Task: estimate the r²SCAN result for Ca6In5Sn [Cmmm].
Answer: states at the Fermi level 0.45 per eV per atom

Task: estimate the r²SCAN result for NbNi15Si4 [P4/mmm].
Answer: states at the Fermi level 0.21 per eV per atom

Q: What does r²SCAN give for Au4Al [I4/m]?
A: The states at the Fermi level is 0.25 per eV per atom.

Task: estimate the r²SCAN result for Ba7Ir12B12 [R-3m].
Answer: states at the Fermi level 0.24 per eV per atom

Task: estimate the r²SCAN result for Mg2CuSi2 [C2/m].
Answer: states at the Fermi level 0.23 per eV per atom

Task: estimate the r²SCAN result for Sr2MgIn7 [P-4m2].
Answer: states at the Fermi level 0.25 per eV per atom

Task: estimate the r²SCAN result for HfTa2Nb [Immm].
Answer: states at the Fermi level 1.40 per eV per atom

Task: estimate the r²SCAN result for CuHg2InS4 [Pmn21].
Answer: states at the Fermi level 0.003 per eV per atom

Q: What does r²SCAN give for TaRu3Al2 [P4/mmm]?
A: The states at the Fermi level is 0.32 per eV per atom.

Task: estimate the r²SCAN result for CaMgGa [Pnma].
Answer: states at the Fermi level 0.64 per eV per atom

Q: What does r²SCAN give for ZnIn4Ga [I422]?
A: The states at the Fermi level is 0.41 per eV per atom.

Q: What does r²SCAN give for SrCa2YPt [P4/mmm]?
A: The states at the Fermi level is 0.59 per eV per atom.